Computed values

When rhombohedral CrB3 [R-3m] (cell parameters taken from VB3) is calculated with DFT-LDA, the DOS within ~0.2 eV of EF is 0.396 states/eV per atom.
When Hf2NbMo3 [R-3m] (+2% biaxial strain in the (0001) plane, other dimensions held) is calculated with r²SCAN, the DOS within ~0.2 eV of EF is 0.580 states/eV per atom, the ΔE vs. the undeformed cell is 19.39 meV/atom and the average in-plane stress (tensile positive) is 8.111 GPa.
We ran TM on tetragonal WCo2Cu [I4/mmm] and found that its DOS within ~0.2 eV of EF is 0.551 states/eV per atom and its average vF is 3.943 10⁵ m/s.
When tetragonal PdIn6 [P4/mmm] is calculated with r²SCAN, the DOS within ~0.2 eV of EF is 0.463 states/eV per atom.
When Cd2PtSn [Cmc21] (+0.5% uniaxial strain along [001]) is calculated with r²SCAN, the DOS within ~0.2 eV of EF is 0.330 states/eV per atom, the ΔE vs. the undeformed cell is 0.077 meV/atom and the stress along the uniaxial loading direction (positive for tension) is 0.355 GPa.
We ran rev-vdW-DF2 on rhombohedral GaBiO [R-3m] and found that its DOS within ~0.2 eV of EF is 0.262 states/eV per atom.
When Ta4C3P [R-3m] is calculated with optPBE-vdW, the DOS within ~0.2 eV of EF is 0.404 states/eV per atom.
When cubic ErAl2 (erbium dialuminide) [Fd-3m] (+2.4% (001) biaxial strain, out-of-plane dimension fixed) is calculated with GGA-PBEsol (remark: doubtful), the DOS within ~0.2 eV of EF is 2.501 states/eV per atom, the spin polarization near EF is -76.30 % and the ΔE vs. the undeformed cell is 9.499 meV/atom.
We ran HSEsol on trigonal Nb2C (niobium hemicarbide) [P-3m1] (applied [1-100]–[11-20] shear of +1.2%) and found that its DOS within ~0.2 eV of EF is 0.228 states/eV per atom, its average vF is 3.776 10⁵ m/s, its ΔE vs. the undeformed cell is 0.758 meV/atom and its shear component of the stress tensor is 1.628 GPa.
When CoNi [Pmma] (at 10 GPa) is calculated with r²SCAN, the DOS within ~0.2 eV of EF is 0.641 states/eV per atom, the average vF is 3.885 10⁵ m/s, the spin polarization near EF is -60.19 %, the largest local spin magnetic moment μ_spin is 1.991 μ_B and the orbital magnetic moment of the most magnetic element is 0.072 μ_B. Experimentally, CoNi (Fm-3m) at ambient pressure has an ordered moment of 1.8 μB (for Co, neutron diffraction).
When Si2CSn [Pmm2] is calculated with r²SCAN (remark: doubtful: the average over energy may be far from the value at the Fermi level itself, and can even change the other way), the DOS within ~0.2 eV of EF is 0.396 states/eV per atom.
When tetragonal SrMnAs [P4/nmm] (under 4.5 GPa) is calculated with r²SCAN (remark: doubtful: the cell isn't fully relaxed), the DOS within ~0.2 eV of EF is 0.757 states/eV per atom, the spin polarization near EF is 20.84 % and the largest local spin magnetic moment μ_spin is 3.178 μ_B.
We ran TASK on tetragonal InBi (indium monobismuthide) [P4/mmm] (under 2 GPa) and found that its DOS within ~0.2 eV of EF is 0.486 states/eV per atom.
We ran HSE on orthorhombic Mn2B3 [Cmcm] (spins antiparallel between neighbouring (001) planes) and found that its DOS within ~0.2 eV of EF is 0.265 states/eV per atom and its largest local spin magnetic moment μ_spin is 2.929 μ_B.
When monoclinic CoNi3GeSi3 [Pm] (cell parameters taken from CoPt3GeSi3) is calculated with r2SCAN+rVV10, the DOS within ~0.2 eV of EF is 0.386 states/eV per atom.
We ran GGA-PBEsol on monoclinic Sb4GaP3As2 [Cm] (cell parameters taken from In4GaP3As2) and found that its DOS within ~0.2 eV of EF is 0.257 states/eV per atom.
We ran r²SCAN on RuZr2N [Immm] and found that its DOS within ~0.2 eV of EF is 0.908 states/eV per atom and its average vF is 2.649 10⁵ m/s.
When LaAuAg [I4mm] is calculated with OFR2, the DOS within ~0.2 eV of EF is 0.513 states/eV per atom and the average vF is 6.003 10⁵ m/s.
When tetragonal Ti3Mo2Al [P4/mmm] is calculated with GGA-PBEsol, the DOS within ~0.2 eV of EF is 1.014 states/eV per atom.
We ran MS0 on hexagonal URhIn [P-62m] ((0001) biaxial strain, ε = +1.5%) and found that its DOS within ~0.2 eV of EF is 1.440 states/eV per atom, its spin polarization near EF is 44.24 % and its largest local spin magnetic moment μ_spin is 1.874 μ_B.
We ran GGA-PBEsol on cubic Li2PbSi [F-43m] and found that its DOS within ~0.2 eV of EF is 0.350 states/eV per atom and its average vF is 5.966 10⁵ m/s.
We ran WC on Cu2NiSn [P4/mmm] and found that its DOS within ~0.2 eV of EF is 0.440 states/eV per atom and its average vF is 7.063 10⁵ m/s.
When tetragonal V4O5 [I4/m] (cell parameters taken from Ti4O5) is calculated with r²SCAN, the DOS within ~0.2 eV of EF is 0.643 states/eV per atom, the spin polarization near EF is 83.01 % and the largest local spin magnetic moment μ_spin is 2.218 μ_B.
When Y2MnPt3Si4 [P-4m2] is calculated with HSE12s, the DOS within ~0.2 eV of EF is 0.409 states/eV per atom.